* InGa₃PAs₃ (112̄0) surface in R3m, #160, t_film = 10.1 Å: HSE06 average distance from each atom to its closest neighbor 2.441 Å, slab thickness d between the centres of the outermost atoms 9.125 Å, closest atom–atom distance 2.347 Å
* Ba₄PbAt₄ (110) surface in C2/m, #12, t_film = 9.6 Å: HSE06 average distance from each atom to its closest neighbor 3.407 Å, slab thickness d between the centres of the outermost atoms 9.556 Å, closest atom–atom distance 3.226 Å
* Co2Pd2Ni in R3m, (11-20) surface, 7.8 Å film: PBEsol average distance from each atom to its closest neighbor 2.403 Å, slab thickness d between the centres of the outermost atoms 6.840 Å, closest atom–atom distance 2.288 Å
* CoNiCuAl (110) surface in F4̄3m, #216, t_film = 6.0 Å: PBEsol average distance from each atom to its closest neighbor 2.395 Å, slab thickness d between the centres of the outermost atoms 4.063 Å, closest atom–atom distance 2.361 Å
* Al in P4132, (001) surface, 10.4 Å film: r2SCAN average distance from each atom to its closest neighbor 2.686 Å, slab thickness d between the centres of the outermost atoms 9.427 Å, closest atom–atom distance 2.601 Å
* Rb₂AuCuTe₂, (100) thin film, slab thickness of about 8 Å, indexed in the ordered cell, Rb atoms nearest the surface replaced with Cs: PBEsol average distance from each atom to its closest neighbor 2.909 Å, minimum distance d_min from a substitution site to any atom in the rest of the slab 3.736 Å
* Y₃ScAl₄ (110) surface in P4/mmm, #123, t_film = 12.4 Å: r2SCAN average distance from each atom to its closest neighbor 3.026 Å, slab thickness d between the centres of the outermost atoms 10.39 Å, closest atom–atom distance 2.877 Å
* ZrTa₂Nb₃ (110) surface in P4/mmm, #123, t_film = 9.3 Å: r2SCAN average distance from each atom to its closest neighbor 2.753 Å, slab thickness d between the centres of the outermost atoms 7.200 Å, closest atom–atom distance 2.696 Å
* IrCuZnGa in I-4m2, (100) surface, 7.6 Å film: r2SCAN average distance from each atom to its closest neighbor 2.512 Å, slab thickness d between the centres of the outermost atoms 6.246 Å, closest atom–atom distance 2.450 Å
* IrPS₃Se in C2/m, #12, two-dimensional crystal, N = 2 layers: HSE06+D3 average distance from each atom to its closest neighbor 2.132 Å, vertical distance between the top and bottom atoms 9.428 Å, average interlayer spacing 6.090 Å
* SrBi₂O₆ (101̄1) surface in P6₃/mcm, #193, t_film = 8.8 Å: PBEsol average distance from each atom to its closest neighbor 2.095 Å, slab thickness d between the centres of the outermost atoms 9.222 Å, closest atom–atom distance 1.912 Å
* CuGaSTe (010) surface in Cc, #9, t_film = 4.0 Å: HSE06 average distance from each atom to its closest neighbor 2.294 Å, slab thickness d between the centres of the outermost atoms 2.468 Å, closest atom–atom distance 2.192 Å
* SrAuZn₂Sn (100) surface in I4mm, #107, t_film = 4.4 Å: r2SCAN average distance from each atom to its closest neighbor 2.706 Å, slab thickness d between the centres of the outermost atoms 3.530 Å, closest atom–atom distance 2.572 Å
* Pd₃Sn (100) surface in I4/mmm, #139, t_film = 4.1 Å: r2SCAN average distance from each atom to its closest neighbor 2.716 Å, slab thickness d between the centres of the outermost atoms 2.265 Å, closest atom–atom distance 2.704 Å
* Pd₃Au₃Cu₂ (100) surface in Immm, #71, t_film = 7.8 Å: r2SCAN average distance from each atom to its closest neighbor 2.629 Å, slab thickness d between the centres of the outermost atoms 5.956 Å, closest atom–atom distance 2.556 Å
* Ru₂Co₅ (101̄1) surface in R3̄m, #166, t_film = 11.0 Å: r2SCAN average distance from each atom to its closest neighbor 2.457 Å, slab thickness d between the centres of the outermost atoms 10.41 Å, closest atom–atom distance 2.395 Å